Within TASK on r2SCAN geometries, niobium-doped Ga₂O₃ in the α (R-3c) phase (Nb on 3.12% of Ga sites, 1.3×10²¹ Nb atoms per cm³) (periodic charge-neutral doping, pristine r2SCAN lattice constants, SOC not included) (remark: not checked against measurements) is found to have a band center of the majority-spin Nb d impurity band in the conduction band relative to E_VBM of 5.40 eV, a lower edge of the majority-spin Nb d band in the conduction band relative to the VBM of 5.37 eV, a top of the majority-spin Nb d level in the conduction band above the valence band edge of 5.44 eV, an occupation of the majority-spin Nb d level in the conduction band of 0.0 % and a Nb-projected weight of the spin-majority Nb d states in the conduction band of 78 %.